Simulation summary

rev-vdW-DF2 predicts that the reaction SiH* → H* + Si* on Mo(110) precovered with 14.3 Si per nm² (1.12 nm² cell) (remark: this method missed its lab check on clean surfaces' barriers; the surface itself rearranges) has a reaction barrier measured from the adsorbed reactant of 0.34 eV and a difference in gas-referenced transition-state energy between the covered and clean surfaces (covered − clean) of 1.16 eV.